{"compound": "amorphous HfO2 with 6.7×10¹⁴ OH/cm²", "system": "reaction O-H* + Si2H6 → O-SiH2(SiH3)* + H2, 1.19 nm² of surface per supercell", "method": "HSE06-D3(BJ)//r2SCAN+rVV10", "remark": "not checked against measurements; one patch of a glass that a learned potential made", "reaction energy to the adsorbed products, relative to the separated reactants [eV]": -0.68, "ΔEr for non-interacting reactants going to non-interacting products [eV]": -0.55, "E_des of the gaseous product [eV]": 0.13}
{"compound": "bare tungsten(110)", "system": "reaction Ta(NtBu)(NMe2)3 → C10H26N4Ta* + H* (by C-H scission; Ta(NtBu)(NMe2)3 = (tert-butylimido)tris(dimethylamido)tantalum) at a full inhibitor layer of butanethiol (bound by BuSH → C4H9S* + ½ H2; 6.1 per nm²), less one molecule per cell,, 1.48 nm² surface unit cell, gas-phase pressure of 10 Pa", "method": "transition-state theory on r2SCAN+rVV10", "remark": "not checked against measurements; from a constrained structure, not a true saddle; the final products' energy is unknown; the reference layer relaxed to a lower form; with estimated vibrations", "log₁₀ of the net reaction rate per surface site (s⁻¹) at 150 °C, side reactions ignored": -33.0, "log₁₀ of the net reaction rate per surface site (s⁻¹) at 250 °C, side reactions ignored": -28.0, "log₁₀ of the net reaction rate per surface site (s⁻¹) at 350 °C, side reactions ignored": -24.6}